Computed values

According to PET-OMat-S (machine-learned potential), Ag$_2$VCl$_5$Br in I4mm has a formation energy per atom of -0.90 eV per atom. According to rMS-RPBEl, lanthanum vanadium silicide (La$_2$V$_2$Si$_3$) in C2/m (remark: doubtful: it includes the strain energy of another functional's geometry) has a formation energy per atom of -0.28 eV per atom. According to r²SCAN, platinum nickel sulfide (PtNi$_3$S$_6$) in R$\bar{3}$ (R$\bar{3}$ configuration, 50% heteroatomic pairs) has a formation energy per atom of -0.38 eV per atom. According to PBEsol, Ru$_2$Ir$_3$Ag$_3$ intermetallic in Pmm2 has a formation energy per atom of 0.43 eV per atom.